Simulation summary

Task: estimate the an optimally tuned hybrid (PBE-based) result for Hf3ZrO8 (P-1).
Answer: tuned short-range Fock exchange fraction α 27.4 % and spread of the Wannier function used for tuning 1.06 Å²

Q: What does r2SCAN meta-GGA give for tetragonal Nb$_{4}$MoGe$_{3}$ (I4/mcm)?
A: The V/N is 16.3 Å3/atom.

Task: estimate the r2SCAN meta-GGA result for orthorhombic Hf$_{4}$NiAg$_{2}$Te (Cmcm).
Answer: crystal density 11.40 g/cm^3, energy relative to competing phases 152 meV per atom, cohesion energy 5.03 eV per atom and density of states at the Fermi level 0.36 per eV per atom

Task: estimate the r2SCAN meta-GGA result for Fe5CoGa2 (Pbam).
Answer: magnetization M 1.78 Bohr magnetons per atom